crystal, symmetry, system, theory, wave-like tunneling fraction of κ_L at 300 K from the Boltzmann transport equation with a machine learning potential [%], "τ_4ph⁻¹/τ_tot⁻¹ for heat-carrying phonons at T = 300 K (machine-learned potential, Boltzmann equation) [%]", "phonon mean free path at which the normalized cumulative κ_L reaches 0.5 (BTE with an MLFF, T = 300 K) [nm]", κ_ph(300 K) along a from Boltzmann transport with a machine-learned force field [W/m-K], phononic thermal conductivity κ_ph parallel to the crystallographic b axis at 300 K from the BTE with a machine learning potential (MLP) [W/m-K], "c-axis phonon thermal conductivity κ_ph at T = 300 K (Boltzmann transport equation, MLFF) [W/m-K]", experiment
EuTa2WS6, P-62m, temperature: 300, "Boltzmann equation in PET-OMat, on a structure that the potential relaxed and DFT didn't", 0.66, 7.1, 75.3, 14.61, 14.61, 3.91, -
orthorhombic Al₂SiO₅, Pnnm, temperature: 300, "Boltzmann equation in PET-MAD, on a structure that the potential relaxed and DFT didn't", 7.67, 4.4, 47.9, 7.42, 13.07, 11.14, "thermal conductivity = 11 W/(m K) (andalusite, 273 K), thermal conductivity = 7.57 W/(m K) (andalusite, 298 K, natural)"
KAl2GeSb, P3m1, temperature: 300, "Boltzmann equation in PET-MAD, on a structure that the potential relaxed and DFT didn't", 1.64, 14.0, 23.0, 4.62, 4.62, 1.48, -
orthorhombic TlTaWSe₄, Pbcm, temperature: 300, "Boltzmann equation in PET-MAD, on a structure that the potential relaxed and DFT didn't", 2.81, 10.6, 20.8, 5.63, 0.47, 4.53, -